1. CH2C(C)CH2* → CH2C(C)CH* + H* on Ru(10-15): optB88-vdW//rev-vdW-DF2 (remark: the same calculation in rev-vdW-DF2 missed its lab check) activation energy from the adsorbed reactant 1.28 eV
2. MoO(OH)* → MoO2* + H* on Mo(321): rev-vdW-DF2 (remark: this method missed its lab check) activation energy from the adsorbed reactant 0.39 eV